HfZrS₂Se₂, 2D slab, +1% in-plane biaxial strain
functional: DFT (PBEsol)
energy relative to the unstrained structure: 1.862 meV/atom
mean in-plane stress (σxx + σyy)/2 (negative in compression): 0.857 N/m

ordered In₀.₇₅Ga₀.₂₅Se, 2D slab, +1% in-plane biaxial strain
functional: DFT (PBEsol)
energy relative to the unstrained structure: 1.406 meV/atom
mean in-plane stress (σxx + σyy)/2 (negative in compression): 0.712 N/m

SrPbGe₂O₆ (P4/mmm), uniaxially strained by +2.25% along [001]
functional: r2SCAN meta-GGA
energy relative to the unstrained structure: 4.138 meV/atom
σ_uniaxial (tensile > 0): 5.290 GPa

Na₂TaBiO₆ (P4/mmm), uniaxial ε_[100] = +2%, ε⊥ = 0
functional: DFT (PBE)
energy relative to the unstrained structure: 4.901 meV/atom
σ_uniaxial (tensile > 0): 5.896 GPa

Al₂Au (I4/mcm), (110) in-plane biaxial strain of +1.5%
functional: PET-OMAD-S (machine-learned potential)
energy relative to the unstrained structure: 2.249 meV/atom
average in-plane stress (tensile positive): 1.271 GPa

Ba₃TaTi₂O₉ (P4/mmm), (001) plane strained biaxially by +2%, remaining dimensions unchanged
functional: MACE-MPA-0 (machine-learned potential)
energy relative to the unstrained structure: 12.40 meV/atom
average in-plane stress (tensile positive): 6.920 GPa

Hg₄Zn₄S₇Se (P3m1), uniaxially strained by -3% along [0001]
functional: r2SCAN+D4
remark: doubtful: it includes the strain energy of another functional's geometry
energy relative to the unstrained structure: 2.471 meV/atom

8H-zinc sulfide (P6₃mc), (0001) in-plane biaxial strain of -3%
functional: PET-OMAD-S (machine-learned potential)
energy relative to the unstrained structure: 17.54 meV/atom
average in-plane stress (tensile positive): -5.016 GPa

3C-silicon carbide, (111) in-plane biaxial strain of +2%
functional: PET-OMAD-S (machine-learned potential)
energy relative to the unstrained structure: 13.88 meV/atom
average in-plane stress (tensile positive): 10.33 GPa

ordered Sn₀.₅Si₀.₅O₂ (Pc), (001) in-plane biaxial strain of -2%
functional: DFT-LDA
energy relative to the unstrained structure: 3.051 meV/atom
average in-plane stress (tensile positive): -1.262 GPa

NaCl-type silver iodide, (001) in-plane biaxial strain of -0.8%
functional: DFT (PBEsol)
energy relative to the unstrained structure: 0.877 meV/atom
average in-plane stress (tensile positive): -0.665 GPa

Ta₂O₅ (tantalum pentoxide) (Pmmn), (100) plane strained biaxially by +1%, remaining dimensions unchanged
functional: PET-OMat-S (machine-learned potential)
energy relative to the unstrained structure: 3.791 meV/atom
average in-plane stress (tensile positive): 4.107 GPa

LiNbO3-type zinc metatitanate, uniaxial ε_[11̄00] = +1.5%, ε⊥ = 0
functional: rigid-ion Morse (force field)
energy relative to the unstrained structure: 2.441 meV/atom
σ_uniaxial (tensile > 0): 5.048 GPa

RuIr₂Co (C2/m), (001) in-plane biaxial strain of -1.6%
functional: MACE-MPA-0 (machine-learned potential)
energy relative to the unstrained structure: 14.04 meV/atom
average in-plane stress (tensile positive): -10.63 GPa

Cu₂InAlS₄ (I4̄), (001) in-plane biaxial strain of -1%
functional: DFT (PBE)
energy relative to the unstrained structure: 1.082 meV/atom
average in-plane stress (tensile positive): -0.799 GPa

SiGe (P3m1), +0.75% shear strain between [1-100] and [0001]
functional: PET-OMAD-S (machine-learned potential)
energy relative to the unstrained structure: 0.163 meV/atom
shear stress: 0.315 GPa

KTi2CP (P4mm), -0.75% biaxial strain in the (110) plane
functional: DFT (PBEsol)
energy relative to the unstrained structure: 0.887 meV/atom
average in-plane stress (tensile positive): -0.889 GPa

CuZnSe₂ (R3m), (0001) in-plane biaxial strain of +2%
functional: PET-OMat-S (machine-learned potential)
energy relative to the unstrained structure: 5.587 meV/atom
average in-plane stress (tensile positive): 2.033 GPa

Ag₂InGaS₄ (I4̄), uniaxially strained by -0.8% along [001]
functional: PET-OMat-S (machine-learned potential)
energy relative to the unstrained structure: 0.113 meV/atom
σ_uniaxial (tensile > 0): -0.190 GPa

stannite Ag₂ZnSnTe₄, uniaxial ε_[001] = -4.5%, ε⊥ = 0
functional: DFT (PBEsol)
energy relative to the unstrained structure: 13.01 meV/atom
σ_uniaxial (tensile > 0): -2.957 GPa

AuTe₂I (Pmma), (001) in-plane biaxial strain of -1.2%
functional: DFT (PBE)
energy relative to the unstrained structure: 1.696 meV/atom
average in-plane stress (tensile positive): -0.693 GPa

Co₂NiAg (P3m1), uniaxial ε_[0001] = +1%, ε⊥ = 0
functional: PET-OMat-S (machine-learned potential)
energy relative to the unstrained structure: 0.983 meV/atom
σ_uniaxial (tensile > 0): 2.449 GPa

Zn₃Ga (Immm), (001) in-plane biaxial strain of +1%
functional: MACE-MPA-0 (machine-learned potential)
energy relative to the unstrained structure: 0.607 meV/atom
average in-plane stress (tensile positive): 0.553 GPa

ordered InTe₀.₅S₀.₅ (Fmmm), (100) in-plane biaxial strain of +2%
functional: r2SCAN meta-GGA
energy relative to the unstrained structure: 3.106 meV/atom
average in-plane stress (tensile positive): 0.830 GPa

Bi₃SbTe₆ (R3m), (0001) in-plane biaxial strain of -1.5%
functional: r2SCAN+D3(BJ)
energy relative to the unstrained structure: 3.495 meV/atom
average in-plane stress (tensile positive): -1.088 GPa

K₃ZnH₅ (I4/mcm), (001) in-plane biaxial strain of +1.5%
functional: PET-MAD-S 1.6 (machine-learned potential)
energy relative to the unstrained structure: 0.800 meV/atom
average in-plane stress (tensile positive): 0.486 GPa

Li₂HfWO₆ (R3), +1.5% [0001]/[11̄00] shear strain
functional: SevenNet-0 (machine-learned potential)
energy relative to the unstrained structure: 0.667 meV/atom
shear stress: 1.280 GPa

ordered Ge₀.₅Si₀.₅O₂ (Cmmm), uniaxial ε_[001] = +2.4%, ε⊥ = 0
functional: MACE-MPA-0 (machine-learned potential)
energy relative to the unstrained structure: 8.884 meV/atom
σ_uniaxial (tensile > 0): 12.91 GPa

KFeSe₂ (C2/c), (001) in-plane biaxial strain of -0.75%
functional: SevenNet-0 (machine-learned potential)
energy relative to the unstrained structure: 0.248 meV/atom
average in-plane stress (tensile positive): -0.186 GPa

gahnite (zinc aluminate), (001) plane strained biaxially by +2.4%, remaining dimensions unchanged
functional: rigid-ion Morse (force field)
energy relative to the unstrained structure: 15.25 meV/atom
average in-plane stress (tensile positive): 10.29 GPa

Au₂P₃ (C2/m), uniaxially strained by +0.8% along [010]
functional: DFT (PBEsol)
energy relative to the unstrained structure: 0.391 meV/atom
σ_uniaxial (tensile > 0): 0.857 GPa

stannite Cu₂HgGeS₄, (001) in-plane biaxial strain of +0.75%
functional: SevenNet-0+D3(BJ) (machine-learned potential)
energy relative to the unstrained structure: 0.434 meV/atom
average in-plane stress (tensile positive): 0.471 GPa